Relaxed structures from a DFT study of these cases:
- the reaction Hf* + F* + C2H6(g) → Hf(C2H5)* + HF(g) at a top Hf atom (originally bonded to 6 F) on amorphous HfOF2
- the reaction Hf(C2H5)* + 3 F* → Hf vacancy + HfF3(C2H5)(g) at a top Hf atom (originally bonded to 6 F) on amorphous HfOF2
- the reaction Hf* + 4 F* → Hf vacancy + HfF4(g) at a top Hf atom (originally bonded to 6 F) on amorphous HfOF2
- the reaction Hf* + 4 F* + C2H6(g) → Hf vacancy + HfF3(C2H5)(g) + HF(g) at a top Hf atom (originally bonded to 6 F) on amorphous HfOF2
- the reaction Hf* + F* + Zn(C2H5)2(g) → Hf(C2H5)* + ZnF(C2H5)(g) at a top Hf atom (originally bonded to 6 F) on amorphous HfOF2
- the reaction Hf* + 4 F* + Zn(C2H5)2(g) → Hf vacancy + HfF3(C2H5)(g) + ZnF(C2H5)(g) at a top Hf atom (originally bonded to 6 F) on amorphous HfOF2
- a top Hf atom (originally bonded to 6 F) carrying 1 C2H5 (the surface has 1 F fewer) on amorphous HfOF2

They can include metastable forms and reference structures, such as a clean host or a free molecule. Learned potentials proposed many of the starting structures, and made any amorphous part.

A slab (C2F51H5Hf26O26), relaxed in r2SCAN+rVV10 with the first 36 atoms held:
110
Lattice="11.8 0 0 0 11.8 0 0 0 32.5" pbc="T T F"
F 8.302 3.018 6
F 3.425 2.494 6.614
F 1.346 1.052 7.099
F 0.21 4.776 7.08
F 6.943 0.965 7.198
F 10.165 1.207 7.404
F 5.303 10.45 7.397
O 11.278 10.572 7.471
O 2.032 9.123 7.688
Hf 8.49 2.426 7.787
F 11.496 7.227 7.981
Hf 2.991 1.745 8.289
F 5.58 5.36 8.307
F 3.144 11.524 8.331
F 10.253 3.521 8.374
Hf 11.736 0.439 8.486
Hf 0.27 9.194 8.462
Hf 3.799 9.376 8.499
O 4.122 7.472 8.623
O 7.626 3.801 8.783
Hf 11.379 5.32 8.775
F 4.939 1.356 8.904
F 7.758 10.149 8.856
Hf 6.371 11.631 8.862
F 3.465 3.66 9.016
F 1.748 5.72 8.99
F 9.46 5.774 9.131
O 8.056 1.02 9.328
O 1.35 1.747 9.431
Hf 3.831 5.732 9.371
F 10.28 8.85 9.618
Hf 7.201 5.455 9.745
O 7.505 7.398 9.68
O 0.691 10.729 9.743
O 5.174 10.18 9.813
O 10.751 1.074 10.111
F 0.113 4.138 10.298
F 2.727 9.272 10.293
Hf 8.416 8.892 10.487
F 11.507 6.668 10.563
O 5.386 5.482 10.725
F 6.298 0.163 10.901
F 9.162 10.894 10.974
Hf 8.938 1.12 11.12
F 3.431 11.651 11.095
Hf 0.349 2.277 11.215
F 3.119 6.327 11.175
F 9.817 2.907 11.347
F 7.247 2.475 11.484
F 8.005 5.114 11.565
Hf 1.568 10.559 11.618
O 2.171 2.984 11.725
F 4.761 8.195 11.662
O 7.021 9.561 11.774
Hf 5.066 10.376 11.862
F 4.747 2.523 12.149
O 9.2 8.098 12.152
O 0.438 9.041 12.154
O 0.834 0.53 12.263
Hf 4.877 6.293 12.547
Hf 11.142 7.364 12.458
F 10.243 0.766 12.847
F 7.838 0.644 12.866
O 3.161 10.103 12.905
F 5.351 0.276 13.146
O 11.682 2.971 13.093
O 10.067 5.624 13.124
O 6.722 6.847 13.126
F 6.154 4.354 13.151
Hf 6.419 2.105 13.319
Hf 3.117 3.083 13.342
O 0.739 6.108 13.318
O 3.581 5.006 13.433
Hf 7.482 8.711 13.581
F 8.107 3.159 13.837
Hf 8.087 5.359 13.809
O 5.582 9.486 13.789
F 8.885 10.233 13.834
O 3.98 7.315 14.119
Hf 11.79 1.123 14.171
Hf 11.384 4.591 14.287
F 2.06 1.613 14.351
F 10.947 8.143 14.42
F 4.83 2.483 14.567
Hf 3.711 9.247 14.574
F 1.746 4.091 14.658
Hf 2.311 6.263 14.714
F 8.534 7.257 14.685
O 0.568 11.123 14.819
F 7.089 0.979 15.132
O 1.852 8.329 15.07
F 10.002 0.759 15.321
F 9.618 4.599 15.274
F 7.085 5.16 15.421
F 11.58 2.691 15.503
Hf 0.216 9.413 15.607
F 7.364 9.604 15.577
Hf 8.446 11.328 15.657
F 0.386 5.805 15.766
F 10.059 10.067 16.092
F 3.849 10.273 16.182
F 3.025 5.803 16.41
F 0.552 9.416 17.462
C 8.122 11.452 17.781
H 7.026 11.583 17.831
H 8.536 0.63 18.082
H 8.174 9.379 18.427
C 8.574 10.347 18.733
H 9.661 10.261 18.744
H 8.245 10.528 19.759

A slab (C2F51H5Hf26O26), relaxed in r2SCAN+rVV10 with the first 36 atoms held:
110
Lattice="11.8 0 0 0 11.8 0 0 0 32.5" pbc="T T F"
F 8.302 3.018 6
F 3.425 2.494 6.614
F 1.346 1.052 7.099
F 0.21 4.776 7.08
F 6.943 0.965 7.198
F 10.165 1.207 7.404
F 5.303 10.45 7.397
O 11.278 10.572 7.471
O 2.032 9.123 7.688
Hf 8.49 2.426 7.787
F 11.496 7.227 7.981
Hf 2.991 1.745 8.289
F 5.58 5.36 8.307
F 3.144 11.524 8.331
F 10.253 3.521 8.374
Hf 11.736 0.439 8.486
Hf 0.27 9.194 8.462
Hf 3.799 9.376 8.499
O 4.122 7.472 8.623
O 7.626 3.801 8.783
Hf 11.379 5.32 8.775
F 4.939 1.356 8.904
F 7.758 10.149 8.856
Hf 6.371 11.631 8.862
F 3.465 3.66 9.016
F 1.748 5.72 8.99
F 9.46 5.774 9.131
O 8.056 1.02 9.328
O 1.35 1.747 9.431
Hf 3.831 5.732 9.371
F 10.28 8.85 9.618
Hf 7.201 5.455 9.745
O 7.505 7.398 9.68
O 0.691 10.729 9.743
O 5.174 10.18 9.813
O 10.751 1.074 10.111
F 0.135 4.127 10.29
F 2.74 9.273 10.288
F 11.531 6.672 10.535
Hf 8.415 8.901 10.514
O 5.406 5.464 10.739
F 6.234 0.193 10.89
F 9.174 10.889 10.94
Hf 8.944 1.131 11.108
F 3.426 11.653 11.104
Hf 0.358 2.26 11.231
F 3.15 6.332 11.182
F 9.805 2.934 11.312
F 7.274 2.5 11.571
F 8.019 5.057 11.554
Hf 1.589 10.585 11.612
F 4.79 8.193 11.687
O 2.193 2.917 11.765
O 7.04 9.586 11.81
Hf 5.081 10.35 11.865
O 0.476 9.033 12.116
F 4.819 2.582 12.234
O 9.235 8.119 12.185
O 0.811 0.512 12.278
Hf 11.197 7.399 12.427
Hf 4.911 6.277 12.578
F 7.807 0.55 12.758
F 10.226 0.799 12.788
O 3.179 10.069 12.893
O 10.077 5.581 12.981
O 11.653 2.97 13.087
O 6.797 6.898 13.07
F 5.313 0.237 13.172
O 0.719 6.072 13.299
Hf 6.466 1.965 13.389
Hf 3.13 3.048 13.386
F 6.13 4.608 13.396
O 3.554 4.988 13.416
Hf 8.204 5.41 13.602
Hf 7.513 8.765 13.662
O 5.607 9.487 13.85
F 8.017 3.286 13.876
F 8.743 10.383 13.958
Hf 11.698 1.099 14.206
O 4.023 7.276 14.157
Hf 11.373 4.575 14.27
F 1.998 1.62 14.384
F 10.968 8.08 14.383
F 4.868 2.449 14.615
Hf 3.704 9.222 14.574
F 1.716 4.077 14.651
Hf 2.305 6.243 14.696
F 8.49 7.088 14.739
O 0.505 11.098 14.81
F 7.264 1.034 15.037
O 1.837 8.28 14.996
F 9.95 0.722 15.227
F 9.498 4.717 15.189
F 11.473 2.752 15.489
Hf 0.207 9.389 15.628
F 0.358 5.783 15.749
F 7.508 9.293 15.68
Hf 8.426 11.203 16.025
F 10.055 9.737 16.129
F 3.592 10.277 16.156
F 3.022 5.758 16.386
H 5.7 11.324 16.52
C 6.573 11.394 17.18
F 0.714 9.403 17.437
H 6.574 0.622 17.568
F 9.301 11.685 17.623
H 6.43 9.364 17.978
C 6.448 10.399 18.334
H 5.53 10.549 18.909
H 7.285 10.49 19.031

A slab (C2F51H5Hf26O26), relaxed in r2SCAN+rVV10 with the first 36 atoms held:
110
Lattice="11.8 0 0 0 11.8 0 0 0 32.5" pbc="T T F"
F 8.302 3.018 6
F 3.425 2.494 6.614
F 1.346 1.052 7.099
F 0.21 4.776 7.08
F 6.943 0.965 7.198
F 10.165 1.207 7.404
F 5.303 10.45 7.397
O 11.278 10.572 7.471
O 2.032 9.123 7.688
Hf 8.49 2.426 7.787
F 11.496 7.227 7.981
Hf 2.991 1.745 8.289
F 5.58 5.36 8.307
F 3.144 11.524 8.331
F 10.253 3.521 8.374
Hf 11.736 0.439 8.486
Hf 0.27 9.194 8.462
Hf 3.799 9.376 8.499
O 4.122 7.472 8.623
O 7.626 3.801 8.783
Hf 11.379 5.32 8.775
F 4.939 1.356 8.904
F 7.758 10.149 8.856
Hf 6.371 11.631 8.862
F 3.465 3.66 9.016
F 1.748 5.72 8.99
F 9.46 5.774 9.131
O 8.056 1.02 9.328
O 1.35 1.747 9.431
Hf 3.831 5.732 9.371
F 10.28 8.85 9.618
Hf 7.201 5.455 9.745
O 7.505 7.398 9.68
O 0.691 10.729 9.743
O 5.174 10.18 9.813
O 10.751 1.074 10.111
F 0.124 4.134 10.291
F 2.732 9.269 10.293
Hf 8.419 8.904 10.459
F 11.481 6.668 10.583
O 5.382 5.478 10.727
F 6.293 0.159 10.902
F 9.146 10.893 10.975
Hf 8.933 1.133 11.129
F 3.441 11.644 11.099
Hf 0.349 2.269 11.219
F 3.108 6.321 11.177
F 9.806 2.924 11.327
F 7.245 2.465 11.513
F 8 5.109 11.563
Hf 1.57 10.553 11.62
O 2.175 2.974 11.74
F 4.758 8.192 11.68
O 7.006 9.548 11.744
Hf 5.057 10.377 11.866
O 0.436 9.031 12.137
F 4.752 2.482 12.183
O 9.187 8.169 12.175
O 0.857 0.524 12.256
Hf 4.841 6.272 12.549
Hf 11.141 7.369 12.484
F 10.274 0.759 12.771
F 7.854 0.622 12.866
O 3.17 10.092 12.907
O 11.67 2.966 13.086
O 10.06 5.624 13.122
O 6.693 6.791 13.12
F 5.361 0.241 13.162
F 6.162 4.304 13.178
O 0.728 6.124 13.332
Hf 6.436 2.062 13.363
Hf 3.123 3.062 13.358
O 3.575 4.992 13.453
Hf 7.451 8.643 13.494
Hf 8.082 5.316 13.816
O 5.604 9.467 13.828
F 8.129 3.137 13.854
O 3.959 7.31 14.121
Hf 11.785 1.108 14.168
Hf 11.376 4.577 14.289
F 2.06 1.614 14.371
F 10.925 8.219 14.427
F 8.361 10.233 14.382
F 4.831 2.45 14.592
F 8.551 7.245 14.623
Hf 3.697 9.238 14.586
F 1.731 4.094 14.657
Hf 2.293 6.265 14.739
O 0.609 11.104 14.805
O 1.833 8.332 15.09
F 10.072 0.673 15.198
F 7.103 0.989 15.171
F 9.61 4.6 15.275
F 7.087 5.193 15.437
F 11.566 2.695 15.491
Hf 0.205 9.449 15.662
F 0.368 5.802 15.771
H 6.533 8.404 15.801
Hf 8.422 11.494 16.117
F 3.832 10.261 16.195
F 10.07 10.152 16.28
F 3.019 5.805 16.429
C 6.906 8.587 16.824
H 7.83 8.018 16.924
C 7.097 10.067 17.128
H 6.122 10.587 17.088
H 6.158 8.109 17.464
F 0.652 9.463 17.491
F 8.701 0.726 17.659
H 7.399 10.164 18.182

A slab (C2F51H5Hf26O26), relaxed in r2SCAN+rVV10 with the first 36 atoms held:
110
Lattice="11.8 0 0 0 11.8 0 0 0 32.5" pbc="T T F"
F 8.302 3.018 6
F 3.425 2.494 6.614
F 1.346 1.052 7.099
F 0.21 4.776 7.08
F 6.943 0.965 7.198
F 10.165 1.207 7.404
F 5.303 10.45 7.397
O 11.278 10.572 7.471
O 2.032 9.123 7.688
Hf 8.49 2.426 7.787
F 11.496 7.227 7.981
Hf 2.991 1.745 8.289
F 5.58 5.36 8.307
F 3.144 11.524 8.331
F 10.253 3.521 8.374
Hf 11.736 0.439 8.486
Hf 0.27 9.194 8.462
Hf 3.799 9.376 8.499
O 4.122 7.472 8.623
O 7.626 3.801 8.783
Hf 11.379 5.32 8.775
F 4.939 1.356 8.904
F 7.758 10.149 8.856
Hf 6.371 11.631 8.862
F 3.465 3.66 9.016
F 1.748 5.72 8.99
F 9.46 5.774 9.131
O 8.056 1.02 9.328
O 1.35 1.747 9.431
Hf 3.831 5.732 9.371
F 10.28 8.85 9.618
Hf 7.201 5.455 9.745
O 7.505 7.398 9.68
O 0.691 10.729 9.743
O 5.174 10.18 9.813
O 10.751 1.074 10.111
F 0.091 4.136 10.302
F 2.735 9.268 10.29
Hf 8.421 8.889 10.491
F 11.507 6.664 10.561
O 5.392 5.484 10.72
F 6.332 0.151 10.899
F 9.159 10.901 10.998
Hf 8.922 1.12 11.127
F 3.425 11.647 11.089
Hf 0.332 2.271 11.214
F 3.135 6.347 11.175
F 7.217 2.503 11.399
F 9.808 2.898 11.361
F 8.01 5.134 11.568
Hf 1.578 10.554 11.616
O 2.152 2.986 11.679
F 4.786 8.202 11.686
O 7.039 9.569 11.786
Hf 5.076 10.381 11.861
F 4.702 2.6 12.074
O 0.47 9.017 12.117
O 9.221 8.131 12.173
O 0.801 0.511 12.254
Hf 11.175 7.359 12.468
Hf 4.892 6.283 12.55
F 7.782 0.733 12.897
F 10.192 0.769 12.896
O 3.188 10.079 12.899
F 5.279 0.347 13.065
O 11.693 2.942 13.102
F 6.113 4.406 13.122
O 10.089 5.618 13.114
O 6.74 6.876 13.131
Hf 6.364 2.195 13.225
Hf 3.058 3.082 13.315
O 0.761 6.08 13.313
O 3.554 5.002 13.404
Hf 7.512 8.727 13.594
F 8.099 3.23 13.708
Hf 8.113 5.395 13.79
O 5.629 9.538 13.813
F 8.85 10.292 13.993
O 4.043 7.286 14.145
Hf 11.769 1.06 14.177
F 2.039 1.588 14.332
Hf 11.389 4.571 14.282
F 11.046 8.141 14.408
F 4.777 2.53 14.494
Hf 3.758 9.227 14.567
F 1.737 4.057 14.673
Hf 2.34 6.233 14.712
F 8.587 7.262 14.675
O 0.622 11.059 14.768
H 6.397 0.413 14.876
O 1.923 8.274 15.062
H 7.739 1.662 15.15
F 9.619 4.585 15.257
F 10.106 0.469 15.44
F 7.096 5.136 15.387
F 11.51 2.624 15.492
C 7.069 0.91 15.59
Hf 0.342 9.386 15.651
F 7.394 9.424 15.706
F 0.4 5.785 15.759
Hf 8.57 11.043 15.985
F 3.844 10.29 16.153
F 10.213 9.719 16.282
F 3.053 5.724 16.394
H 5.662 2.238 16.65
C 6.345 1.41 16.844
H 5.762 0.604 17.294
F 0.884 9.53 17.451
H 7.064 1.746 17.591
F 8.472 11.184 17.852
